Simulation summary

crystal  system  functional  remark  ¹⁷O NMR quadrupolar coupling parameter C_Q [MHz]
amorphous InGaZnO4  O atom (bonded to 2 In, 1 Ga and 1 Zn; 3.70 Å from the defect) at interstitial H (charge -1; as H on metal; nearest metals Zn at 1.7 Å, Zn at 1.8 Å, In at 2.2 Å, Zn at 2.5 Å and In at 3.2 Å)  LAK on r2SCAN geometries  such values missed their lab check; a learned potential made the glass; usually not the lowest form at this charge  -2.59